| Formula | Case | Method | Remark | Exit energy of the reflected He [eV] | Ratio of outgoing to incoming kinetic energy for scattered helium [%] |
|---|---|---|---|---|---|
| clean W(100) | one impact of a neutral 15 eV He atom, incident along the normal, on a line that passes 0.53 Å from W at the top and 1.73 Å from W 1.5 Å below the top, slab at 0 K | r2SCAN molecular dynamics | not checked against measurements; the error in the total energy is over a tenth of the energy lost; one trajectory, not a mean | 14.22 | 94.8 |